DFT results

| formula | symmetry | method | electronic density of states near the Fermi level (within about 0.4 eV) [states/eV per atom] |
|---|---|---|---|
| Sr4ScTi3O12 | Im-3m | optPBE-vdW | 0.376 |